{"compound": "a shorted capacitor of polar (Pca21) Hf0.5Zr0.5O2 (001) between W(110) electrodes", "system": "8 cation planes thick, ordered alloy, bcc W strained to fit the film, abrupt single-domain model, polarization counted from cubic fluorite, with Mo in place of all the outermost cations and 1 O added for each outermost cation at its top interface, polarized away from the top interface, at the interface that the polarization points toward", "method": "r²SCAN+rVV10", "remark": "not checked against measurements", "area-normalised count of contacts from film hafnium to electrode tungsten [per nm²]": 15.1, "smallest interatomic separation between film-side Hf and electrode-side W [Å]": 2.86, "average contact length d_avg from hafnium in the film to tungsten in the electrode [Å]": 3.32}